DFT results

Q: What does harmonic phonons in HSE06 (as a correction to r2SCAN's) give for triclinic Be3SiO5 (P-1, No. 2)?
A: The lowest ω_opt(Γ) from HSE06 (< 0 if imaginary) is 141 cm^-1, the ω_max(Γ) (HSE06, no LO-TO splitting) is 1116 cm^-1, the phonon ω_min over cell-doubling q (HSE06, < 0 if imaginary) is 64 cm^-1, the largest imaginary phonon frequency (HSE06, given as negative, 0 if none) is 0 cm^-1, the upper limit of the HSE06 phonon spectrum is 1184 cm^-1 and the average phonon frequency (HSE06) is 601 cm^-1.

Q: What does an index that was given by hand give for orthorhombic NaTaO3 (Pnma) (gap: HSE06, wavelength: 193, period: 100, width: 30, height: 150) (remark: with an index that was given by hand)?
A: The wire-grid polarizer extinction ratio at 193 nm is 53.4 dB, the wire-grid transmission for the passed polarisation at 193 nm is 27 %, the real part of the film's complex refractive index at 193 nm is 2.22 and the k (film, λ = 193 nm) is 1.19.

Q: What does r2SCAN meta-GGA give for a (102) slab of tetragonal HgCdZn2S4 (I-42m, No. 121)?
A: The surface energy σ is 0.41 J/m2.

Task: estimate the Eliashberg theory (on r2SCAN's linear response, with PBEsol's spin-orbit correction) result for orthorhombic Sr2Rh4IrB4 (Fmmm, No. 69) (spin-orbit: if heavy).
Answer: isotropic Migdal–Eliashberg critical temperature 4.2 K, r2SCAN superconducting critical temperature from the anisotropic Eliashberg equations with any spin–orbit coupling (SOC) correction applied 6.7 K, electron-phonon mass enhancement parameter λ 0.59, ω_log (r2SCAN, with any SOC correction) 27.7 meV, Sommerfeld constant from r2SCAN with any spin-orbit coupling correction included 17.66 mJ/(mol K²) and London magnetic penetration depth of the defect-free crystal (r2SCAN plus any SOC correction) 74 nm

Q: What does r2SCAN meta-GGA give for hexagonal Ni3InGeSi (P-6m2, No. 187) (spin-orbit: if heavy)?
A: The r2SCAN resistivity of a square wire of width 8 nm at 300 K, including any spin-orbit correction is 13.0 micro-ohm cm.

Q: What does Boltzmann equation in PET-MAD, on a structure that the potential relaxed and DFT didn't give for tetragonal zinc tin phosphide (ZnSnP2) (I-42d, No. 122) (temperature: 300, grain: 20)?
A: The orientationally averaged lattice thermal conductivity κ_lat with grain-boundary scattering (d = 20 nm, T = 300 K, ML potential, BTE) is 4.10 W m-1 K-1.

Q: What does r2SCAN meta-GGA give for cubic ScNiZnAl (F-43m, No. 216) (spin-orbit: if heavy)?
A: The r2SCAN resistivity of a square wire of width 8 nm at 300 K, including any spin-orbit correction is 34.5 micro-ohm cm.

Q: What does r2SCAN meta-GGA give for monoclinic Na4B5C5 (C2/m, No. 12)?
A: The E_form is -0.10 eV per atom.

Task: estimate the r2SCAN meta-GGA result for a (302) slab of orthorhombic CdSc2O4 (Pnma, No. 62).
Answer: surface energy σ 1.21 J/m2

Task: estimate the HSE06 hybrid DFT result for trigonal ZnAl4P4S (P3m1, No. 156).
Answer: E_form -0.77 eV per atom

Task: estimate the r2SCAN+rVV10 result for Mg2ZrS3 (P-3m1).
Answer: total magnetic moment per atom 0.00 μB per atom

Task: estimate the r2SCAN, with independent particles result for orthorhombic Re3CoIr (Cmcm, No. 63) (gap: HSE06, wavelength: 365, period: 100, width: 30, height: 150).
Answer: real part of the film's complex refractive index at 365 nm 3.79 and k (film, λ = 365 nm) 3.92